SRO in P2_1/m / PBEsol (remark: doubtful) / electron effective mass: 2.83 m0